First-principles data

orthorhombic BaGe₂, substitutional Si on the Ge site (site 1 of 3), 1/32 substitution | PBEsol | substitution energy E_sub: 0.29 eV
Mo2GaC MAX phase (P63/mmc), Sb substituting for Mo, 1 in 16 | PET-MAD-S 1.6 (machine-learned potential) | substitution energy E_sub: 3.30 eV
Ba2TlNbO6 (I4/m), In substituting for Tl, 1 in 4 | r²SCAN | substitution energy E_sub: -2.92 eV
hexagonal MgTa₃B₈ (P6/mmm, No. 191), substitutional Ca on the Mg site, 1/4 substitution | PET-OMAD-S (machine-learned potential) | substitution energy E_sub: -0.37 eV
Cd3Zn5Te8 (P1), Cl substituting for Te (site 7 of 8), 1 in 16 | HSE06 (remark: doubtful: it includes the strain energy of another functional's geometry) | substitution energy E_sub: 0.86 eV
Ru3CoNi2Al6 (Amm2), Pd substituting for Ru (next to 8 Al, 2 Co, 1 Ni and 3 Ru), 1 in 6 | WC (remark: doubtful: it includes the strain energy of another functional's geometry) | substitution energy E_sub: -0.50 eV
orthorhombic Y₄PtAl₃ (Pmm2, No. 25), substitutional Ga on the Pt site, 1/4 substitution | r²SCAN | substitution energy E_sub: 1.30 eV
triclinic Ta₄VMoC₄ (P1̄, No. 2), substitutional Sc on the Ta site (site 2 of 2), 1/12 substitution | PBEsol | substitution energy E_sub: -0.21 eV
rhombohedral Y₃In₃TiS₈ (R3̄m, No. 166), substitutional Se on the S site (5-fold site), 1/16 substitution | r2SCAN+D3(BJ) | substitution energy E_sub: 0.38 eV
Ca2RuIr3Si4 (P-4m2), Y substituting for Ca, 1 in 8 | PBEsol | substitution energy E_sub: -0.89 eV
tetragonal NbPd₆Cu (P4/mmm, No. 123), substitutional Fe on the Cu site, 1/4 substitution | PBEsol | substitution energy E_sub: 0.04 eV
TaSe2, Nb substituting for Ta in a sheet, 1 in 12 | MACE-MPA-0 (machine-learned potential) | substitution energy E_sub: -0.24 eV
tetragonal MgRu₂Ge₂ (I4/mmm, No. 139), substitutional Ag on the Ru site, 1/10 substitution | HSE06 (remark: doubtful: it includes the strain energy of another functional's geometry) | substitution energy E_sub: 1.36 eV
Au3Cd5 (C2/c), Sn substituting for Cd (6-fold site), 1 in 20 | optPBE-vdW (remark: doubtful) | substitution energy E_sub: 0.42 eV
hexagonal Na₃TeH (P6₃/mmc, No. 194), substitutional S on the Te site, 1/6 substitution | PBEsol+D3(BJ) (remark: doubtful: it includes the strain energy of another functional's geometry) | substitution energy E_sub: -0.30 eV
Nb3Rh (Pm-3n), Hf substituting for Nb, 1 in 24 | PBEsol | substitution energy E_sub: -0.22 eV